| Formula | Symmetry | System | Theory | Result |
|---|---|---|---|---|
| GaIn₅N₄Sb₂ | Cm | - | DFT-LDA | mean density of states in a window of roughly ±0.4 eV centred on EF 0.161 states/eV per atom |
| Al₂Cu₃Co₂ | R3m | - | SevenNet-l3i5 (machine-learned potential) | c44 53.54 GPa; Poisson's ratio νH in the Hill approximation 0.363; speed of sound (longitudinal, polycrystalline) 5.908 km/s; shear sound speed (polycrystalline) 2.739 km/s; Debye temperature (elastic) 395.4 K |
| InRh₂Mg | Cmcm | - | SevenNet-0 (machine-learned potential) | atomic volume 16.2 Å3/atom |
| TiCrSiN(11-20) surface | R3m | 4.3 Å thick film | DFT (r2SCAN) | mean density of states in a window of roughly ±0.2 eV centred on EF 0.476 states/eV per atom; degree of spin polarisation around EF 30.47 %; largest on-site spin moment 2.771 Bohr magnetons |